First-principles data

ωB97X-D3(BJ) gives the gas-phase ligand exchange Ir(EtCp)(CO)2 + AlCl3 → IrCl(CO)2 + Al(EtCp)Cl2 a Ir-Cl distance (new bond in the first product) of 2.23 Å, a Ir-Cl Mayer bond order (new bond in the first product) of 0.98, a Hirshfeld charge on the Ir in the first product of 0.11 e, a Al-C distance (new bond in the second product) of 2.18 Å, a Al-C Mayer bond order (new bond in the second product) of 2.16 and a Hirshfeld charge on the Al in the second product of 0.45 e.